{"formula": "(110) NbIr4Al5 surface", "sg": "No. 123", "case": "4.2 Å film", "xc": "DFT (PBEsol)", "surface energy [J/m²]": 2.25}
{"formula": "SnPb5S3Te2Se", "sg": "No. 8", "xc": "MGGAC", "onset of strong absorption (10 per μm) [eV]": 1.743, "reflectance at 589 nm [%]": 45.29, "refractive index at 589 nm": 4.874, "extinction coefficient at 589 nm": 1.065, "refractive index at 193 nm": 1.075, "extinction coefficient at 193 nm": 1.736}
{"formula": "Ba3Fe2O5Br2", "sg": "No. 199", "case": "N substitutional on O (4-fold site), 1 in 10", "xc": "r2SCAN+rVV10", "remark": "not the ground state", "net spin moment of the cell [μB]": 19, "largest spin moment on one atom [μB]": 3.776}
{"formula": "In4AlPAs4", "sg": "No. 8", "case": "neutral Ar interstitial, 30-atom cell", "xc": "HSE06@PBE", "calculated widest gap near the Fermi level [eV]": 0.938, "calculated gap between filled and empty levels [eV]": 0.938}